- cubic SrTiO3 (space group Pm-3m), nickel in an interstitial position, growth conditions chosen to minimise the dopant's formation energy, Ni chemical potential 0 eV referenced to the element: r2SCAN with HSE06 band edges + a polaron self-interaction correction (remark: a lower state may be missing; not checked against measurements) defect formation energy at the valence band maximum (q = +1) 0.44 eV
- 2H-WS2 (space group P63/mmc), Ge on S's site, in the growth that favours it most, with chemical potentials relative to the elements of 0 eV for Ge and -1.37 eV for S: r2SCAN+rVV10 with HSE06 band edges (remark: not checked against measurements) defect formation energy at the valence band maximum (q = 0) 2.73 eV, defect formation energy at the valence band maximum (q = -1) 2.77 eV, defect formation energy at the valence band maximum (q = -2) 3.81 eV, defect formation energy with EF halfway between the VBM and CBM 1.98 eV
- monoclinic HfO2 (space group P21/c), Pd on Hf's site, in the growth that favours it most, with chemical potentials relative to the elements of -0.08 eV for Pd and -9.21 eV for Hf: r2SCAN with HSE06 band edges (remark: an unsure finite-size correction; not checked against measurements) defect formation energy at the valence band maximum (q = -4) 16.34 eV
- Cu2O (space group Pn-3m), Ti on Cu's site, in the growth that favours it most, with chemical potentials relative to the elements of -6.86 eV for Ti and 0 eV for Cu: r2SCAN with HSE06 band edges + a hydrogenic model with r2SCAN's band mass (remark: not checked against measurements) defect formation energy at the valence band maximum (q = 0) 6.45 eV
- α-quartz GeO2 (space group P3121), In on Ge's site, in the growth that favours it most, with chemical potentials relative to the elements of -3.2 eV for In and -3.08 eV for Ge: r2SCAN with HSE06 band edges (remark: not converged with the cell's size; not checked against measurements) defect formation energy at the valence band maximum (q = +1) 2.53 eV, defect formation energy at the valence band maximum (q = -1) 5.41 eV, defect formation energy with EF halfway between the VBM and CBM 2.67 eV
- beta-Ga2O3 (space group C2/m), boron in an interstitial position, growth conditions chosen to minimise the dopant's formation energy, B chemical potential -1.44 eV referenced to the element: r2SCAN with HSE06 band edges (remark: a lower state may be missing; not checked against measurements) defect formation energy at the valence band maximum (q = +1) 0.49 eV
- Ge1 Si3 (space group P-4m2), zirconium at the germanium position, alloy with ordered site occupancies, growth conditions best suited to forming the defect, μ_Zr − μ_Zr(elemental) = -1.99 eV, μ_Ge − μ_Ge(elemental) = 0 eV: r2SCAN with HSE06 band edges (remark: the defect may not keep this charge in a larger cell; not checked against measurements) defect formation energy at the valence band maximum (q = +1) 4.45 eV, defect formation energy at the valence band maximum (q = -1) 5.64 eV
- 3C-SiC (space group F-43m), Cu on C's site, in the growth that favours it most, with chemical potentials relative to the elements of -0.1 eV for Cu and -0.59 eV for C: r2SCAN with HSE06 band edges (remark: a lower state may be missing; not checked against measurements) defect formation energy at the valence band maximum (q = +1) 4.23 eV, defect formation energy at the valence band maximum (q = 0) 6.05 eV
- monoclinic ZrO2 (space group P21/c), interstitial Mn, in the growth that favours it most, with chemical potentials relative to the elements of 0 eV for Mn: r2SCAN with HSE06 band edges (remark: a lower state may be missing; an unsure finite-size correction; not checked against measurements) defect formation energy at the valence band maximum (q = +4) -7.89 eV
- YAl3N4 (space group Cm), B on Al's site, an ordered alloy, on the 2a site with 4 N neighbours at a mean 1.92 Å, in the growth that favours it most, with chemical potentials relative to the elements of -0.43 eV for B and -0.94 eV for Al: r2SCAN with HSE06 band edges (remark: the host itself is unstable; the chemical potentials are unsure; not checked against measurements) defect formation energy at the valence band maximum (q = +3) -0.82 eV, defect formation energy at the valence band maximum (q = 0) 1.44 eV, defect formation energy at the valence band maximum (q = -1) 5.26 eV, defect formation energy at the valence band maximum (q = -2) 9.41 eV, defect formation energy with EF halfway between the VBM and CBM 1.44 eV
- wurtzite CdS, cobalt in an interstitial position, growth conditions chosen to minimise the dopant's formation energy, Co chemical potential 0 eV referenced to the element: r2SCAN+rVV10 with HSE06 band edges (remark: a lower state may be missing; an unsure finite-size correction; not checked against measurements) defect formation energy at the valence band maximum (q = +3) 0.21 eV
- wurtzite AlN (space group P63mc), Ta on Al's site, in the growth that favours it most, with chemical potentials relative to the elements of -0.38 eV for Ta and -0.94 eV for Al: r2SCAN with HSE06 band edges (remark: not checked against measurements) defect formation energy at the valence band maximum (q = +2) -3.52 eV, defect formation energy at the valence band maximum (q = +1) -0.08 eV, defect formation energy at the valence band maximum (q = 0) 4.04 eV, defect formation energy at the valence band maximum (q = -1) 9.31 eV, defect formation energy at the valence band maximum (q = -2) 15.10 eV, defect formation energy with EF halfway between the VBM and CBM 2.08 eV
- 2H-MoS2 (space group P6_3/mmc), boron at the sulfur position, dopant-favourable growth limit, (Δμ_B, Δμ_S) = (-0.2, -1) eV with respect to the elements: r2SCAN+rVV10 with HSE06 band edges + a hydrogenic model with r2SCAN's band mass (remark: not checked against measurements) defect formation energy at the valence band maximum (q = 0) 3.38 eV
- rhombohedral Bi2Te3 (space group R-3m), copper in an interstitial position, growth conditions chosen to minimise the dopant's formation energy, Cu chemical potential 0 eV referenced to the element: r2SCAN+rVV10 with HSE06 band edges (remark: a lower state may be missing; not checked against measurements) defect formation energy at the valence band maximum (q = +1) 0.03 eV, defect formation energy with EF halfway between the VBM and CBM 0.45 eV
- ZnInGaO4 (space group R3m), Er on Zn's site, in the growth that favours it most, with chemical potentials relative to the elements of -5.07 eV for Er and -0.21 eV for Zn: r2SCAN with HSE06 band edges (remark: the guest's 4f shell is frozen; not checked against measurements) defect formation energy at the valence band maximum (q = +1) -2.08 eV, defect formation energy with EF halfway between the VBM and CBM -0.57 eV
- gallium antimonide GaSb, carbon at the gallium position, dopant-favourable growth limit, (Δμ_C, Δμ_Ga) = (0, -0.42) eV with respect to the elements: r2SCAN+rVV10 with HSE06 band edges (remark: an unsure finite-size correction; not checked against measurements) defect formation energy at the valence band maximum (q = -1) 4.81 eV